hexagonal intermetallic VOs$_7$ (space group P-6m2)
functional: r2SCAN
ΔH$_f$: 0.0 eV atom⁻¹

trigonal Mo$_2$WSe$_2$S$_4$ (space group P3m1)
functional: HSE06+D3
calculated E$_g$^dir: 1.45 eV
calculated band gap including spin-orbit coupling: 1.21 eV
ρ: 6.81 g/cm^3
E$_{hull}$ (compound itself excluded from the hull): 26 meV/atom

monoclinic sodium nickel oxide NaNi$_2$O$_4$ (space group P2$_1$/m), temperature: 300
functional: Boltzmann equation in the hybrid HSE06
remark: without scattering by spins, k-mesh untested
direction-averaged lattice thermal conductivity κ$_{lat}$ at room temperature from the HSE06 phonon BTE: 14.55 W/m-K
min. principal κ$_L$ (300 K, BTE, HSE06): 3.13 W/m-K
max-to-min anisotropy ratio of the phonon thermal conductivity at room temperature from HSE06 BTE calculations: 8.15

cubic titanium tin telluride Ti$_6$SnTe (space group Pm-3)
functional: r2SCAN+rVV10
ΔH$_f$: -0.4 eV atom⁻¹